The initial uptake of tricarbonyl(trimethylenemethane)ruthenium after the inhibitor (dimethylamino)trimethylsilane (100 Pa; a full layer wherever it stays) on Si(100)-(2×1), with one H on each dimer atom versus amorphous SiO2 with 4.1 OH per nm² (precursor at 10 Pa) was studied in transition-state theory on rev-vdW-DF2//r²SCAN+rVV10 (no better than guessing on published processes) (remark: this method missed its lab check on sticking probabilities; first steps on ideal surfaces, not a film's selectivity; one patch of a glass that a learned potential made; the limits are for a further step that takes 1 s or no time; the reference surface relaxed to a lower form; the slab has a lower form; this approach missed its lab check on selectivity; uptake on H-terminated Si is rough; uptake on SiO2 is rough), where its lower limit of log₁₀[r_uptake(H-terminated Si)/r_uptake(SiO2)] at 150 °C equals 19.0, its lower limit of log₁₀[r_uptake(H-terminated Si)/r_uptake(SiO2)] at 250 °C equals 15.8, its upper bound on log₁₀[r_uptake(H-terminated Si)/r_uptake(SiO2)] at T = 150 °C equals 24.3 and its upper bound on log₁₀[r_uptake(H-terminated Si)/r_uptake(SiO2)] at T = 250 °C equals 21.4.